First-principles data

Calculations on CoIr2S4 (cobalt iridium sulfide) in No. 227 with r2SCAN+rVV10 yield a formation enthalpy of -0.50 eV per atom.
With r2SCAN, we obtain for W3NiB3 (tungsten nickel boride) in No. 63 a ρ of 14.85 g/cm^3, a ΔE vs. competing phases of -8 meV per atom, a cohesive energy of 7.17 eV per atom and a density of states at the Fermi energy of 0.28 per eV per atom.
Calculations on WYBaRbO6 in No. 129 with AMSET without the carriers' screening of phonons (r2SCAN's bands fitted to HSE06's, with spin-orbit coupling) yield an n-type carrier mobility at 900 K computed with AMSET of 3 cm²/(V s), a peak n-type thermoelectric power factor S²σ at 900 K from AMSET of 7.6 μW/(cm K²), a S (AMSET, ne = 10¹⁹ cm⁻³, T = 900 K) of -490 μV/K, a maximum figure of merit zT under electron doping at 900 K using an assumed lattice thermal conductivity of 0.47, an AMSET electron mobility along the second-best axis at 900 K of 4 cm²/(V s) and an intrinsic electron–polar-phonon scattering rate at 900 K of 708.6 per ps.
Calculations on Tc5Si3 (technetium silicide) in No. 193 with r2SCAN yield a net magnetic moment μ of 0.00 μB per atom.